Computed values

crystal & case & method & remark & mean S-W ICOHP (added S bonded to 1 W) [eV] & mean S-W bond order ICOBI (added S bonded to 1 W) \\
\hline
initially bare monoclinic WO3(001), after replacing 0.9 O per nm² by S & 1.08 nm² cell & r2SCAN+rVV10 & from a provisional projection & -8.54 & 2.02 \\